Simulation summary

Crystal, Symmetry, Theory, Result
rutile-type rhodium dioxide, -, DFT-PBEsol, calculated band gap 0.00 eV
germanium diiodide (GeI2), P63/mmc, r2SCAN+D4, magnetic moment 0.00 μB/atom